Computed values

According to r2SCAN molecular dynamics, the recoil ejection of H from the surface of H-terminated Si(110) (one H per surface Si) after addition of 1.6 HCl per nm² (single trajectory, H bonded to 1 surface Si atom and 1.12 Å lower than the highest atom, given 4.086 eV of kinetic energy along the outward normal, 1.25 nm² supercell, T = 0 K) has a highest force resisting the escape of H from the surface of 2.92 eV/Å, an outward z-displacement of H at max. force of 1.42 Å, an angle between the flight direction and the surface normal as the H comes clear of 7 deg, a kinetic energy of the outgoing hydrogen atom transverse to the surface normal as it comes free of 0.00 eV, a kinetic energy in the slab upon escape of the hydrogen atom of 0.09 eV and a displacement of the most displaced slab atom as the hydrogen atom clears the surface of 0.25 Å.